Calculated properties

Crystal; Space group; Case; Theory; Remark; Result
(Na, F) co-substituted perovskite BaZrO₃ (1 Na on Ba sites and 1 F on O sites per 8 formula units); -; lowest-energy supercell configuration found, free of stress, orthorhombic Amm2, pseudocubic cell edges a ≤ b ≤ c, single domain at 0 K, clamped cell; r²SCAN+rVV10 with PBEsol's Born charges and ε∞; not checked against measurements; "effective dielectric constant along the b axis over a ±1 MV/cm field range 63.0; field-induced polarization at 1 MV/cm along the b axis, for the stiffer field polarity 4.92 μC/cm2; stored energy density U under an electric field of 1 MV/cm in the less polarizable sense along b 2.14 J/cm³; ΔPb from 0 to 1 MV/cm (E ∥ b, softer sense) 6.06 μC/cm2; energy storage density at 1 MV/cm along b, in the softer direction 2.42 J/cm³"
m-hafnium(IV) oxide; -; scandium-carbon pair (Sc_{Hf}–C_{O}), charge 0, spin 1/2, on the O site with 3 Hf at a mean 2.08 Å, about C1 symmetry, nucleus: C with 1 O at 1.39 Å, 2 Hf at 2.25 to 2.49 Å and 1 Sc at 2.29 Å, part of the defect and with the most spin; DD-PBE0 on HSE06 geometries; -; "¹³C isotropic hyperfine parameter a_iso 61.2 MHz; ¹³C anisotropic hyperfine parameter b (A∥ = a + 2b) 59.7 MHz; integrated spin magnetization in the atom's Voronoi volume 0.640 electrons"
gas-phase ligand exchange TiH(N(CH3)2)2Cl + SiH4 → TiH2(N(CH3)2)2 + SiH3Cl; -; -; ωB97M-V//ωB97X-D3(BJ); -; "Eckart tunnelling factor κ at 100 °C for the highest TS 1; Eckart tunnelling factor κ at 200 °C for the highest TS 1; Eckart tunnelling factor κ at 300 °C for the highest TS 1; Eckart tunnelling factor κ at 400 °C for the highest TS 1"
amorphous In-Ga-Zn oxide (In:Ga:Zn = 1:2:1); -; "H atom (neighbours In at 1.76 Å (which has 4 O), Zn at 1.94 Å (3 O); nearest O at 2.67 and 2.76 Å) at an O vacancy holding one H (charge -1; as H on metal; the missing O was bonded to 1 In, 1 Ga and 1 Zn; nearest metals Zn at 1.7 Å, Ga at 1.9 Å, In at 2.6 Å, Ga at 3.0 Å and Ga at 3.4 Å)"; HSE06 on r²SCAN geometries; "such values missed their lab check, which had only other elements; a learned potential made the glass; it may ionize in a larger cell; metals trap two of the electrons, and in HSE06 such forms are almost never as stable as charge +1"; "C_Q(²H) 0.063 MHz; asymmetry parameter η of the electric field gradient tensor 0.18"
wz-Al₀.₇₅Sc₀.₂₅N with Si and compensating vacancies on 6.25% and 2.08% of the cation lattice sites, respectively; -; (0001) thin film, -3% epitaxial strain, one Al₃₂Sc₁₂Si₃N₄₈ SQS supercell, lowest unconstrained path found for ferroelectric switching of 48 f.u.; HSE06 on r²SCAN+rVV10 geometries; not checked against measurements; polarization reversal barrier 60.2 meV per formula unit
cubic diamond (carbon); -; nitrogen-boron pair (N_{C}–B_{C}), charge -1, spin 1/2, about Cs symmetry, nucleus: C with 3 C at 1.48 Å, with the most spin; PBEsol on HSE06 geometries; -; "¹³C isotropic hyperfine parameter a_iso 145 MHz; ¹³C anisotropic hyperfine parameter b (A∥ = a + 2b) 51.7 MHz; integrated spin magnetization in the atom's Voronoi volume 0.436 electrons"
cubic molybdenum (Mo); Im3̄m, No. 229; brittle cleavage along a (100) sheet of Si solutes occupying Mo lattice sites, silicon sheet concentration 2.52/nm², equivalent to 1 in every 4 primitive planar cells, neutral supercell, split at an interlayer distance of 1.58 Å; r²SCAN; "not checked against measurements; r2SCAN probably overstates the clean faces' magnetism"; relaxed cleavage energy (sum over both faces) 6.27 J/m2
GaF3(01-12) at its fivefold site; -; reaction Ga(SCH3)2* + F* → Ga vacancy + GaF(SCH3)2(g) at a top Ga atom (originally bonded to 5 F), 2.01 nm² cell; r²SCAN+rVV10; "not checked against measurements; a state may be metastable"; ΔE_des of the etch product 4.64 eV
gaseous Ru(C6H6)(chd); -; name: (benzene)(1,3-cyclohexadiene)ruthenium; binary-encounter-Bethe (BEB) theory on G0W0 levels//ωB97X-D3(BJ); not checked against measurements; "electron collisional ionisation rate coefficient in a Maxwellian plasma with kT_e = 2 eV 2.9e-15 m³/s; electron collisional ionisation rate coefficient in a Maxwellian plasma with kT_e = 3 eV 1.5e-14 m³/s; electron collisional ionisation rate coefficient in a Maxwellian plasma with kT_e = 5 eV 7.4e-14 m³/s; electron collisional ionisation rate coefficient in a Maxwellian plasma with kT_e = 10 eV 3.2e-13 m³/s"
polar o-HfO₂ co-doped on the cation sublattice with Ba (6.25%) and Nb (12.5%); -; unstressed, one Hf₂₆Nb₄Ba₂O₆₄ special quasi-random structure, single-domain, long axis labelled 1, positive 3 along the polarization relative to the fluorite parent phase; HSE06; not checked against measurements; "d33 -3.1 pm/V; d31 -12.7 pm/V; d32 -3.4 pm/V; d15 -9.0 pm/V; d24 3.5 pm/V; substrate-clamped piezoelectric response d33,f along c -6.07 pm/V"
Br-covered ZrN(100) at a coverage of 9.5 Br atoms/nm², starting from the clean surface; -; removal of one surface atom as ZrBr(g), surface area of 0.84 nm² per cell; r²SCAN+rVV10; "not checked against measurements; an upper bound"; ΔE_removal at the most favorable site found, with any ligands drawn from the surface 7.40 eV
volume diffusion of hydrogen in iridium; -; -; PBEsol; the same calculation in r2SCAN missed its lab check; "ΔE_sub of H relative to the most stable H state there 0.99 eV; excess energy of H on an interstitial site over the most favorable H configuration there 0.00 eV"
the gas-phase dissociation V(NtBu)I3⁺ → VI3⁺ + NtBu; -; -; ωB97M-V//ωB97X-D3(BJ); "not checked against measurements; the double hybrid and the other functionals disagree"; 0 K dissociation energy 3.62 eV
hexagonal titanium (Ti); P6₃/mmc, No. 194; mode I cleavage on (101̄1), bulk interplanar distance at the cut d = 1.86 Å; PBEsol on rescaled r²SCAN geometries; "not checked against measurements; may be of another magnetic state; in r2SCAN the structure is unstable, or nearly so, even before it's strained"; "ideal work of separation to form two surfaces relaxed with (1×1) periodicity 4.26 J/m2; unrelaxed work of separation (both surfaces combined) 4.34 J/m2; rigid-block cohesive strength estimated at the separation of maximum traction in r2SCAN 18.9 GPa"
amorphous In-Ga-O with In:Ga = 2:1; -; "O atom (bonded to 2 In and 1 Ga; 3.77 Å from the defect) at an O vacancy holding one H (charge +1; as H on metal; the missing O was bonded to 4 In; nearest metals In at 2.0 Å, In at 2.2 Å, In at 2.3 Å, In at 2.6 Å and In at 3.6 Å)"; LAK on r²SCAN geometries; "such values missed their lab check; a learned potential made the glass"; ¹⁷O quadrupole coupling constant (C_Q) -3.13 MHz
Mg diffusion along the Σ19 (331)[1-10] symmetric tilt grain boundary in fcc Al; -; -; PBEsol; "the same calculation in r2SCAN missed its lab check; may depend on the cell's width"; "change in diffusion activation energy from bulk to boundary (direction of lowest activation energy) -0.34 eV; lowest grain-boundary diffusion activation energy relative to bulk, including the segregation energy -0.56 eV"